DFT-PBE run on GeSi3 [P-4m2] finished: θ_D from the mean sound velocity = 525.7 K
MACE-MPA-0 (machine-learned potential) run on rock-salt CdTe finished: θ_D from the mean sound velocity = 180.2 K [measured: CdTe (F-43m): Debye temperature 160.8 K (from elastic constants, limit T to 0 K)]